Calculated properties

Formula, Symmetry, Case, Functional, Remark, Result
aluminum nitride, -, "substitutional lithium impurity at the aluminum site (LiAl), charge -2, no free-carrier scattering, 1e20 defects/cm³, 300 K, relaxation-time approximation", PBEsol (partly with r2SCAN force constants) + T-matrix and Boltzmann transport, the same calculation in r2SCAN missed its lab check on dopants that give free carriers; the defect's scattering is probably a little low, frequency at which the cumulative κL reaches 50% of its total 4.0 THz; phonon mean free path ℓ at which the normalised accumulated κ is 50% 360 nm
a-InGaZnO₄ (cooling rate 270 K/ps), -, "O atom (bonded to 2 Ga and 1 Zn; 2.54 Å from the defect) at interstitial H (charge -1; as a hydroxyl; nearest metals Zn at 2.5 Å, In at 2.7 Å, Ga at 2.9 Å, In at 3.0 Å and In at 3.0 Å)", LAK on r2SCAN geometries, "such values missed their lab check; a learned potential made the glass; it may ionize in a larger cell; metals trap two of the electrons, and in HSE06 such forms are almost never as stable as charge +1", C_Q(¹⁷O) 5.03 MHz
TiCl4 adsorbed on a free monolayer of WS2, -, "coverage 0.72 per nm², intact", r2SCAN+rVV10, not checked against measurements, E_ads (negative for stable adsorption) -0.41 eV
"NH₂/NH-terminated amorphous Si₃N₄ (4.3 NH₂/nm², 4.3 NH/nm²)", -, "reaction [C5H7O2]* + Mo(NtBu)2(NMe2)2 → NMe2* + [C5H7O2]Mo(NtBu)2(NMe2) (Mo(NtBu)2(NMe2)2 = bis(tert-butylimido)bis(dimethylamido)molybdenum) at a full inhibitor layer of acetylacetone (enol) (bound by Hacac + NH2* → C5H7O2* + NH3; 3.4 per nm²), 1.16 nm² cell", rev-vdW-DF2//r2SCAN+rVV10, "not checked against measurements; crowded by its periodic images; from a constrained structure, not a true saddle; its edge-sharing tetrahedra may be unusually reactive; one patch of a glass that a learned potential made; the slab has a lower form", reaction barrier from the adsorbed state 5.70 eV
"Al(NMe2)3 adsorbed on Si0.5Ge0.5(100)-(2×1), with one H on each dimer atom", -, "coverage 0.82 per nm², intact", r2SCAN+rVV10, "one random arrangement of the alloy; at best metastable, as a reacted form is lower in r2SCAN+rVV10", "E_def,surf 0.02 eV; molecular deformation energy on adsorption 0.06 eV; adsorbate-surface interaction energy E_int at the adsorbed geometry -0.71 eV; nonlocal vdW term of the adsorption energy -0.49 eV"
hydroxylated monoclinic ZrO₂(1̄11) with 4.5 bridging OH nm⁻², -, "reaction O-H* + MoO2Cl2 → O-MoO2Cl* + HCl at a full inhibitor layer of (dimethylamino)trimethylsilane (bound by SiMe3(NMe2) + H* → SiC3H9* + C2H7N; 3.0 per nm²), less one molecule per cell,, 1.33 nm² cell, gas at 10 Pa", transition-state theory on optB88-vdW//r2SCAN+rVV10, "not checked against measurements; from a constrained structure, not a true saddle; the products lie above the transition state; with estimated vibrations", "log10(net TOF / s⁻¹) at 250 °C, without competing reactions 4.2; log10(net TOF / s⁻¹) at 400 °C, without competing reactions 4.2; log10(net TOF / s⁻¹) at 550 °C, without competing reactions 4.1"
gas-phase reaction Sn(iPr)(NMe2)3 + NH3 → Sn(NH2)(NMe2)3 + C3H8, -, -, PBE0-D3(BJ), not checked against measurements; the barrier from the reactants' complex may be much higher, "enthalpy of activation, ΔH‡, at T = 298 K for a single step, with separated reactants as the zero of enthalpy 155.7 kJ mol⁻¹; activation entropy at 298 K and 1 bar for a single step, relative to separated reactants -158 J/(mol K)"
"bare Si(100), with buckled dimers (p(2×2))", -, "Ta atom (bonded to 5 F, and to Si of the surface) of intact adsorbed TaF5, coverage 0.85 per nm²", r2SCAN ΔSCF on r2SCAN+rVV10 geometries, "not checked against measurements; partly dissociated, with a bond stretched by over 18%; less sure, as electrons probably drifted into a level that the hole pulls down; less sure for a transition metal in a compound", ΔBE(Ta 4f7/2) vs. gas-phase TaF₅ (reference Ta bonded to 5 F) -3.84 eV; final-state contribution to the Ta 4f7/2 core-level shift relative to Ta bonded to 5 F in gas-phase TaF₅ -3.34 eV
(001) twin boundary of monoclinic HfO₂, -, -, GGA-PBEsol, "from thin grains and few k-points, so it can be tenths of an eV off; may depend on the cell's size", highest occupied level minus bulk valence band maximum -0.07 eV; lowest empty level relative to the bulk CBM 0.18 eV
"isolated Zn atom on defective free-standing ML 1H-TaS₂ (one V_S, upper S sublayer)", -, at the transition state for passing through, rev-vdW-DF2, -, E_def(sheet) 3.88 eV
cyclo[C(CCH)CHCH(O)CHCHCH] adsorbed on Mo(111), -, -, rev-vdW-DF2, -, shortest C–Mo bond length between adsorbate and surface 2.18 Å; shortest O–Mo bond length between adsorbate and surface 1.94 Å; longest intra-adsorbate C-C bond length 1.52 Å; C-O bond length of the adsorbed species 1.42 Å
amorphous In-Zn oxide (In:Zn = 1:3), -, "O atom (bonded to 2 In and 1 Zn at 2.00 to 2.12 Å), defect-free, quenched sample 3", LAK on r2SCAN geometries, such values missed their lab check; a learned potential made the glass, C_Q(¹⁷O) 3.74 MHz
NaTl, Fd-3m, r2SCAN structure, r2SCAN with spin–orbit coupling + Boltzmann transport with a constant relaxation time, the same calculation in r2SCAN missed its lab check on Hall coefficients for a constant mean free path; the lattice has imaginary phonons at 295 K in one or more functionals, low-field ordinary Hall constant at 295 K (positive if hole-like) -13.0 ×10⁻¹⁰ m³/C
gas-phase protolysis Pt(CH3)3Cp + HCl → Pt(CH3)2CpCl + CH4, -, -, transition-state theory with Eckart tunneling on ωB97M-V//ωB97X-D3(BJ), this method missed its lab check on rates, log10 of the high-pressure-limit rate constant (cm³ molecule⁻¹ s⁻¹) at 100 °C -31.4; log10 of the high-pressure-limit rate constant (cm³ molecule⁻¹ s⁻¹) at 200 °C -27.8; log10 of the high-pressure-limit rate constant (cm³ molecule⁻¹ s⁻¹) at 300 °C -25.4; log10 of the high-pressure-limit rate constant (cm³ molecule⁻¹ s⁻¹) at 400 °C -23.6
amorphous Ga-Zn oxide (Ga:Zn = 1:1), -, "Ga atom (neighbours O at 1.80, 1.82 and 1.84 Å; nearest metal Zn at 2.77 Å; 1.89 Å from the defect) with the most spin in its sphere at an O vacancy (charge +1; the missing O was bonded to 2 Ga and 2 Zn; nearest metals Ga at 1.9 Å, Zn at 1.9 Å, Zn at 2.5 Å, Zn at 3.0 Å and Ga at 3.1 Å)", r²SCAN, not checked against measurements; a learned potential made the glass; this method's Ga and In couplings were 30 to 70% too small in two measured radicals; the isotropic part lacks core polarization; this form is never the stable one in HSE06, isotropic hyperfine parameter for ⁶⁹Ga 961 MHz; smallest-magnitude principal value of the ⁶⁹Ga hyperfine tensor 912 MHz; ⁶⁹Ga hyperfine coupling Ayy (intermediate-magnitude principal value) 916 MHz; gallium-69 principal hyperfine parameter A of largest magnitude 1055 MHz
O at the Ir(111)/Ti(0001) coincidence interface, -, "one solute atom per 1.02 nm², matched at 16:13 surface cells, rotated by 13.9°, Ti strained by 2.7% and 2.7%", r²SCAN, "not checked against measurements; an idealized interface, with no sites tried inside the Ti; the interface's composition is only metastable; a lower structure may exist; a lower, rearranged form isn't counted; the conductor would break within itself first", solute segregation energy to the free Ir fracture surface relative to a substitutional site in bulk Ir (negative if bound) -3.76 eV